DFT results

Mo diffusion along the Σ9 (114)[1-10] symmetric tilt grain boundary in bcc W by RPBE (remark: the same calculation in r2SCAN missed its lab check) => ΔE_seg (reference: most stable solute site in bulk W, negative = segregation favored) -0.18 eV